PBEsol run on TiVAs₂ in #164 finished: largest atomic moment = 0.80 μB, magnetisation = 0.00 T, size of the spin polarisation at Fermi level = 0.0 %, lead of parallel spins over the best other order = -5 meV per magnetic atom
r2SCAN run on VNiGe in #62 finished: net moment = 0.0 μB/atom
HSE06 run on Ba₂Lu₂O₅ in #51 finished: volume = 17 Å³/atom
PBE run on Na₃NiH₅ in #129 finished: volume = 11 Å³/atom
PBEsol+DMFT at 600 K, paramagnetic run on Li₃Ni₄O₈ in #148, double counting: following, kelvin: 600 finished: gap of the paramagnet by DMFT = 0.0 eV, paramagnet's largest lasting local moment along one axis by DMFT = 1.0 μB, largest instantaneous local moment along one axis by DMFT = 1.37 μB
r2SCAN+U run on rock-salt CoO in Fm-3m finished: energy of formation = -1.2 eV/atom; vs experiment: formation enthalpy -238.9 kJ/mol (cubic, 298 K)
PBE run on LaCoSb₂ in #129 finished: net moment = 0.0 μB/atom
r2SCAN run on NbW3B2 in Fmm2 finished: density = 14.65 g/cm³, energy above competing phases = 79 meV/atom, cohesive energy = 7.46 eV/atom, states at Fermi level = 0.47 per eV per atom
r2SCAN run on Eu2BiAs in P63/mmc finished: net moment = 0.0 μB/atom
PBE run on Fe₄Co₉ in #166 finished: energy of formation = 0.1 eV/atom
r2SCAN+U run on Mn2Tc3O8 in R3m finished: largest atomic moment = 3.96 μB, magnetisation = 0.00 T, lead of parallel spins over the best other order = -25 meV per magnetic atom
r2SCAN+rVV10 run on SOF₂ in #4 finished: volume = 15 Å³/atom